First-principles data

A (11-20)-oriented surface of barium strontium palladium phosphide BaSrPd2P2 (P-3m1) (6.2 Å thick film) was studied in r²SCAN+SOC, where its surface energy equals 1.0 J/m².

Within PBEsol, a (100)-oriented surface of Tb2Co2Al intermetallic (Immm) (4.0 Å thick film) is found to have a surface energy of 1.4 J/m².

The (010) surface of Co6GaAl5 (Cmmm) (6.0 Å film) was studied in r²SCAN+rVV10, where its surface energy equals 2.7 J/m².

Within PET-OMAD-S (machine-learned potential), a (101)-oriented surface of Mg3PtAu2 intermetallic (P4/mmm) (9.1 Å thick film) is found to have a surface energy of 1.3 J/m².